First-principles data

PBE run on CrZn2Te3 (010) surface [Imm2, #44], 13.2-Å-thick slab finished: average nearest-neighbour interatomic distance = 2.645 Å, height difference between the highest and lowest nuclei in the film = 11.46 Å, minimum interatomic distance = 2.602 Å
PBE run on beta-tungsten monoboride (001) surface, 7.8-Å-thick slab finished: average nearest-neighbour interatomic distance = 2.062 Å, height difference between the highest and lowest nuclei in the film = 6.185 Å, minimum interatomic distance = 1.832 Å